Calculated properties

We ran r²SCAN+rVV10 on CdZn2Te3 [Imm2] and found that its density is 5.75 g/cm³ and its cohesive energy is 2.56 eV/atom. When GaIrHf [Pnma] is calculated with r2SCAN, the density is 14.39 g/cm³, the energy above competing phases is 44 meV/atom, the cohesive energy is 6.32 eV/atom and the states at Fermi level is 0.46 per eV per atom. When Ni7Mn3Ge2 [I4/mmm] is calculated with r2SCAN, the density is 8.46 g/cm³, the energy above competing phases is 25 meV/atom, the cohesive energy is 4.43 eV/atom and the states at Fermi level is 0.42 per eV per atom. When CuNa3O2 [Ibam] is calculated with r2SCAN, the density is 3.39 g/cm³, the energy above competing phases is 7 meV/atom and the cohesive energy is 3.37 eV/atom. When CaGa2S4 [Cccm] is calculated with r2SCAN, the density is 3.29 g/cm³, the energy above competing phases is 18 meV/atom and the cohesive energy is 4.10 eV/atom. We ran r2SCAN on Co5Mn [P-62m] and found that its density is 8.60 g/cm³, its energy above competing phases is 160 meV/atom, its cohesive energy is 4.39 eV/atom and its states at Fermi level is 0.71 per eV per atom. When Al3Ba2Si [Pmm2] is calculated with r2SCAN, the density is 3.56 g/cm³, the energy above competing phases is 15 meV/atom, the cohesive energy is 3.62 eV/atom and the states at Fermi level is 0.52 per eV per atom. When Cd2TeSe [R3m] is calculated with r²SCAN+rVV10, the density is 5.70 g/cm³, the energy above competing phases is 19 meV/atom and the cohesive energy is 2.57 eV/atom.